With PBE+D3(BJ), we obtain for the point defect O_i^0 in ordered Mg0.75Zn0.25O (R-3m, rhombohedral) (vs. pure elements, 32 atoms/cell) (remark: doubtful: it includes the strain energy of another functional's geometry) an E_form of 2.17 eV. Calculations on the point defect v_N^0 (next to 2 Hf and 4 Zr) in ordered Hf0.5Zr0.5N (P-1, triclinic) (vs. pure elements, 32 atoms/cell) with SevenNet-l3i5 (machine-learned potential) yield an E_form of 3.11 eV. Calculations on a neutral Zr vacancy in ZrCuSiAs (P4/nmm) (32-atom cell, from the pure elements) with PBEsol yield an E_form of 4.22 eV. Calculations on the point defect v_O^0 (site 4 of 4) in ZrO2 (C2/m, monoclinic) (supercell size: 36 atoms, chemical potential limit: O-rich) with MACE-MPA-0 (machine-learned potential) yield an E_form of 6.06 eV. With r2SCAN, we obtain for the point defect C_i^0 in Zr3HfCN3 (R3m, rhombohedral) (vs. pure elements, 32 atoms/cell) an E_form of 4.42 eV. With r2SCAN, we obtain for the point defect v_Ti^0 in TiZrN (Cmmm, orthorhombic) (vs. pure elements, 24 atoms/cell) (remark: doubtful: it includes the strain energy of another functional's geometry) an E_form of 3.28 eV. With SCAN, we obtain for a neutral Se interstitial in GeSb2Se4 (R-3m) (28-atom cell, from the pure elements) (remark: doubtful: it includes the strain energy of another functional's geometry) an E_form of 1.92 eV. With LDA, we obtain for the point defect v_O^0 (site 2 of 6) in Ti2ZrPb3O9 (P4mm, tetragonal) (vs. pure elements, 30 atoms/cell) (remark: doubtful: it includes the strain energy of another functional's geometry) an E_form of 5.43 eV. Calculations on a neutral O vacancy (site 6 of 6) in Hf3ZrO8 (Pmm2) (24-atom cell, from the pure elements) with r2SCAN (remark: doubtful: it includes the strain energy of another functional's geometry) yield an E_form of 6.73 eV. Calculations on the point defect W_Mo^0 in MoWB (P3m1, trigonal) (vs. pure elements, 27 atoms/cell) with PET-OMAD-S (machine-learned potential) yield an E_form of 0.09 eV. With PBE, we obtain for the point defect Ge_Si^0 (site 1 of 3) in ordered Si0.5Ge0.5 (C2/m, monoclinic) (supercell size: 36 atoms, chemical potential limit: Si-rich) an E_form of -0.03 eV. With PET-OMAD-S (machine-learned potential), we obtain for the point defect Se_S^0 (site 2 of 3) in MoTaS3Se (P3m1, trigonal) (vs. pure elements, 24 atoms/cell) (remark: doubtful: it includes the strain energy of another functional's geometry) an E_form of 0.53 eV. With PBE, we obtain for the point defect Sn_i^0 in ordered ZrSnS3.5Se0.5 (Cm, monoclinic) (vs. pure elements, 24 atoms/cell) an E_form of -0.78 eV. Calculations on a neutral O vacancy (site 4 of 4) in HfWO5 (Pmma) (28-atom cell, from the pure elements) with PBEsol (remark: doubtful: it includes the strain energy of another functional's geometry) yield an E_form of 5.27 eV. With PET-OMAD-S (machine-learned potential), we obtain for the point defect v_Ca^0 in hexagonal Laves phase Mg2Ca (supercell size: 36 atoms, chemical potential limit: Mg-rich) an E_form of 1.23 eV. Calculations on the point defect Au_Ga^0 in AlGaAu (I-4m2, tetragonal) (+4.5% biaxial (001) strain, 24-atom supercell, elemental reference states) with rev-vdW-DF2 (remark: doubtful: it includes the strain energy of another functional's geometry) yield an E_form of 0.41 eV. Calculations on the point defect v_Th^0 in Th2N2Se (I4/mmm, tetragonal) (vs. pure elements, 25 atoms/cell) with AM05 (remark: doubtful: it includes the strain energy of another functional's geometry) yield an E_form of 12.03 eV. Calculations on the point defect Ge_Te^0 (next to 3 Sb) in Ge2SbGaTe5 (P3m1, trigonal) (vs. pure elements, 36 atoms/cell) with LDA (remark: doubtful: it includes the strain energy of another functional's geometry) yield an E_form of 0.94 eV. With SevenNet-l3i5 (machine-learned potential), we obtain for the point defect v_Zn^0 in ordered Mg0.5Zn0.5O (P-4m2, tetragonal) (vs. pure elements, 32 atoms/cell) an E_form of 5.55 eV. With r2SCAN, we obtain for the point defect v_B^0 in Ta3B2 (P4/mbm, tetragonal) (supercell size: 30 atoms, chemical potential limit: B-rich) (remark: doubtful: it includes the strain energy of another functional's geometry) an E_form of 3.56 eV. Calculations on the point defect B_i^0 in Ni2Th (Fd-3m, cubic) (supercell size: 24 atoms, chemical potential limit: Th-rich) with LDA (remark: doubtful: it includes the strain energy of another functional's geometry) yield an E_form of -0.15 eV. With PET-OMat-S (machine-learned potential), we obtain for the point defect Cu_Au^0 in Cu2Au (P-3m1, trigonal) (supercell size: 27 atoms, chemical potential limit: Cu-rich) an E_form of -0.04 eV. Calculations on the point defect Br_Cl^0 (site 2 of 2) in ordered LiCl0.8Br0.2 (I4/mmm, tetragonal) (vs. pure elements, 50 atoms/cell) with PET-OMat-S+D3(BJ) (machine-learned potential) yield an E_form of 0.64 eV. With PBEsol, we obtain for the point defect v_W^0 in hP12-WB2 (P6_3/mmc, hexagonal) (supercell size: 48 atoms, chemical potential limit: B-rich) (remark: doubtful: it includes the strain energy of another functional's geometry) an E_form of 1.43 eV. Calculations on the point defect Co_Sn^0 (6-fold site) in Sn2Co3S2 (R-3m, rhombohedral) (vs. pure elements, 28 atoms/cell) with PBEsol yield an E_form of 2.67 eV. Calculations on the point defect Hg_i^0 in Hg2K (Imma, orthorhombic) (supercell size: 24 atoms, chemical potential limit: K-rich) with r2SCAN yield an E_form of 0.92 eV. Calculations on the point defect v_Zn^0 (next to 1 S and 3 Te) in Zn3SSeTe (P3m1, trigonal) (vs. pure elements, 24 atoms/cell) with SevenNet-l3i5 (machine-learned potential) yield an E_form of 1.68 eV. With PBEsol, we obtain for a neutral Ge-on-Si antisite (next to 3 C and 1 Ge) in GeSi5C5Sn (Cm) (36-atom cell, from the pure elements) an E_form of 0.74 eV. Calculations on the point defect O_i^0 in ordered Ge2.5Si0.5N4 (Pm, monoclinic) (vs. pure elements, 28 atoms/cell) with PBE yield an E_form of 1.28 eV. With LDA, we obtain for the point defect Ti_i^0 in TiSiC2 (R3m, rhombohedral) (vs. pure elements, 28 atoms/cell) (remark: doubtful: it includes the strain energy of another functional's geometry) an E_form of 1.21 eV. Calculations on the point defect v_Ti^0 (site 1 of 2) in ordered TiSi0.75Ge0.25 (P2/m, monoclinic) (vs. pure elements, 32 atoms/cell) with PBEsol yield an E_form of 1.88 eV. With PET-MAD-S 1.6 (machine-learned potential), we obtain for the point defect v_Pb^0 in ordered Sr0.25Ca0.75Pb3 (Im-3m, cubic) (vs. pure elements, 32 atoms/cell) an E_form of 0.71 eV.